Q: What does r²SCAN give for the point defect Co_Ni (next to 8 Ni and 4 V) in V4Ni5 in I4/mmm, no. 139 (1 in 15)?
A: The density of states within about 0.4 eV of the Fermi level is 1.164 states/eV per atom.

Task: estimate the r²SCAN+SOC result for the point defect V_Ge^0 in Ba2Rh5Ge4 in Fmmm, no. 69 (33-atom cell).
Answer: density of states within about 0.4 eV of the Fermi level 0.372 states/eV per atom

Q: What does r²SCAN give for the point defect V_La^0 in LaPt2ZnSi in P4/nmm, no. 129 (30-atom cell)?
A: The density of states within about 0.4 eV of the Fermi level is 0.579 states/eV per atom.

Task: estimate the PBEsol result for Pt4NiCo5 in Cmmm.
Answer: density of states within about 0.4 eV of the Fermi level 1.175 states/eV per atom, spin polarisation near the Fermi level -55.85 %, shear modulus (Hill average) 122.3 GPa, Young's modulus (Hill average) 315.2 GPa, highest zone-centre vibration of the computed cell 250.4 cm⁻¹ and largest spin moment on one atom 1.844 μB

Task: estimate the HSE06 result for ZrVSe4 in P21, no. 4.
Answer: density of states within about 0.4 eV of the Fermi level 0.146 states/eV per atom, spin polarisation near the Fermi level 62.02 % and largest spin moment on one atom 1.681 μB

Q: What does r²SCAN give for the point defect Cu_Ag (14-fold site) in SrAg6Sn2 in P4/mmm, no. 123 (1 in 24)?
A: The density of states within about 0.4 eV of the Fermi level is 0.278 states/eV per atom.

Task: estimate the r²SCAN+rVV10 result for the point defect V_Ir^0 (site 1 of 2) in La8Ir5Ni in I-4, no. 82 (28-atom cell).
Answer: density of states within about 0.4 eV of the Fermi level 0.612 states/eV per atom

Task: estimate the r²SCAN result for the point defect Pb_Sn (site 2 of 3) in Ca2AgZn3Sn4 in C222, no. 21 (1 in 12).
Answer: density of states within about 0.4 eV of the Fermi level 0.235 states/eV per atom